The (11-20) facet of Al2CuAg2 in R3m (thickness t = 5.7 Å) was studied in r²SCAN, where its average DOS within approximately ±0.2 eV of the Fermi level equals 0.208 states/eV per atom.
Zn substituting for Ga (site 1 of 2) in MnGa2S3Te in P1 (1 in 10) was studied in r²SCAN, where its lattice parameter along the a axis equals 5.529 Å, its b-axis length equals 5.697 Å, its c-axis lattice parameter equals 6.513 Å, its average distance from the impurity site to the 4 nearest atoms equals 2.406 Å and its relative change in volume per atom equals -0.276 %.
Within HSE06, the (100) facet of CuYbAs2 in P4/nmm (thickness t = 5.8 Å) (remark: doubtful: it includes the strain energy of another functional's geometry) is found to have an E_surf of 1.12 J m-2.
Within PBEsol+D3(BJ), the (110) facet of CuKH2 in C2/m (thickness t = 4.2 Å) is found to have a calculated bandgap energy of 1.55 eV.